First-principles data

- GaB$_2$P$_3$ (Imm2): DFT-LDA V/N 14 Å3/atom